| compound | system | method | remark | result |
|---|---|---|---|---|
| freestanding (100)-oriented film of rocksalt ZnO (Fm-3m, 8 cation layers thick) | 2×2 cell, with 2 H2O taken up on each face per 36 Å² cell | r²SCAN+rVV10 | not checked against measurements | average bond length d_avg of surface O coordinated to 4 metal atoms 2.08 Å; average net atomic charge (Bader) of surface oxygen with 4 cation neighbors -1.29 e; average bond length d_avg of surface O coordinated to 5 metal atoms 2.13 Å; average net atomic charge (Bader) of surface oxygen with 5 cation neighbors -1.29 e; ⟨d_M–H2O⟩ for 1-coordinate surface H2O 2.25 Å; avg. H2O Bader charge (at the surface, bound to 1 cation) 0.01 e |
| free-standing wurtzite (P6_3mc) AlN(0001) slab with 6 cation layers | 2×2 cell, with 1 × (OH⁻ added on the positive face and H⁺ added on the negative face) per 33 Å² cell | r²SCAN+rVV10 | not checked against measurements; it may have no barrier to the lower form; only metastable | average interatomic distance from O to its 4 cation neighbours inside the film 1.92 Å; mean Bader charge of O bound to 4 cations inside the film -1.75 e |